Simulation summary

| compound | symmetry | case | functional | remark | result |
|---|---|---|---|---|---|
| beta-Si3N4 | P63/m | P on Si's site, charge 0, spin 1/2, about C1 symmetry, nucleus: Si with 4 N at 1.73 Å, 4.9 Å from the atom with the most spin | r2SCAN on HSE06 geometries | this charge is never the stable one | net spin on the atom (in its Voronoi cell) 0.011 electrons |
| 4H-SiC | P63mc | As on Si's site next to a vacancy of C, 4H polytype, charge +2, spin 1/2, on the hexagonal site of C and the hexagonal site of Si, about C3v symmetry, nucleus: Si with 4 C at 1.87 to 1.93 Å, 5.33 Å from the atom with the most spin, mean of 6 alike | PBEsol on HSE06 geometries | - | net spin on the atom (in its Voronoi cell) 0.003 electrons |
| elemental silicon | - | H$_{i}$–O$_{i}$, charge 0, spin 1/2, about Cs symmetry, nucleus: Si with 1 O at 1.65 Å and 3 Si at 2.33 to 2.35 Å, 4.47 Å from the atom with the most spin | PBEsol on HSE06 geometries | this charge is never the stable one; probably depends on the cell's size | net spin on the atom (in its Voronoi cell) 0.011 electrons |
| monoclinic HfO2 | P21/c | interstitial N next to interstitial N, charge +1, spin 1/2, about C1 symmetry, nucleus: Hf with 7 O at 2.08 to 2.30 Å and 1 N at 2.39 Å, 3.27 Å from the atom with the most spin | DD-PBE0 on HSE06 geometries | this charge is never the stable one | net spin on the atom (in its Voronoi cell) 0.018 electrons |
| α-quartz silicon(IV) oxide | - | Sc$_{Si}$, charge 0, spin 1/2, about C1 symmetry, nucleus: Si with 4 O at 1.60 to 1.63 Å, 4.17 Å from the atom with the most spin | DD-PBE0 on HSE06 geometries | HSE06, which gave the structure, may spread the hole too far | net spin on the atom (in its Voronoi cell) 0.000 electrons |
| sinoite (disilicon dinitride oxide) | - | Al$_{Si}$–H$_{i}$, charge +1, spin 1/2, about C1 symmetry, nucleus: Al with 1 O at 1.68 Å and 3 N at 1.78 to 1.93 Å, part of the defect, 1.88 Å from the atom with the most spin | PBEsol on HSE06 geometries | - | net spin on the atom (in its Voronoi cell) -0.002 electrons |
| ordered Hf$_{0.5}$Zr$_{0.5}$O$_{2}$ | Pc | La$_{Zr}$, polar orthorhombic phase, Hf and Zr in alternate (001) planes, charge +1, spin 1, about C1 symmetry, nucleus: Hf with 7 O at 2.02 to 2.31 Å, 5.14 Å from the atom with the most spin | HSE06 hybrid DFT | a lower, rearranged state exists; the defect's images may have set the spin's place | net spin on the atom (in its Voronoi cell) -0.012 electrons; net s spin on the atom (in its PAW sphere) -0.001 electrons; net p spin on the atom (in its PAW sphere) -0.001 electrons; net d spin on the atom (in its PAW sphere) -0.012 electrons |
| zinc-blende Si$_{0.5}$Ge$_{0.5}$ | - | Va$_{Ge}$–Va$_{Si}$, an ordered alloy, charge +1, spin 1/2, about Cs symmetry, nucleus: Ge with 3 Si at 2.38 to 2.40 Å, 6.11 Å from the atom with the most spin | PBEsol on HSE06 geometries | - | net spin on the atom (in its Voronoi cell) 0.196 electrons |